Computed values

| crystal | space group | case | theory | near-Fermi-level density of states (DOS, window half-width ≈ 0.4 eV) [states/eV per atom] |
|---|---|---|---|---|
| Sr$_2$Pt$_4$Zn$_3$In intermetallic | P$\bar{4}$m2, No. 115 | neutral Sr monovacancy, calculated in a cell of 30 atoms | HSE06 | 0.267 |
| Ti$_3$Ru$_3$Ir$_2$PtSn$_3$ | Imm2, No. 44 | - | r2SCAN+D3(BJ)-ATM | 0.320 |
| Mg$_{10}$LaPd$_2$ intermetallic | P$\bar{1}$, No. 2 | neutral H interstitial defect, calculated in a cell of 26 atoms | r2SCAN | 0.455 |
| SrAu$_2$In intermetallic | R$\bar{3}$m, No. 166 | substitutional Ge on the In site, 1 out of 8 | HSEsol | 0.386 |